At the HSE06 level, MnFe$_2$Ni$_2$ in R-3m, no. 166 shows a DOS within ~0.4 eV of E$_F$ of 0.282 states/eV per atom, a spin polarization P close to the Fermi level of -14.71 % and a largest on-site spin moment of 4.026 Bohr magnetons.

At the HSE06 level, the Sr$_2$In$_3$Bi$_2$(100) surface in C2/m, no. 12 (11.2 Å thick) shows a theoretical VBM–CBM gap of 0.00 eV.

According to r2SCAN+SOC, Nb$_8$Ir in Fmmm, no. 69 (remark: doubtful: it includes the strain energy of another functional's geometry) has a formation enthalpy of -0.21 eV per atom.

At the WC level, As substituting for Se (next to 2 Pb and 4 Sn) in PbSnSe$_2$ in P-1, no. 2 (1 out of 12) (remark: doubtful: it includes the strain energy of another functional's geometry) shows a substitution energy of 1.12 eV.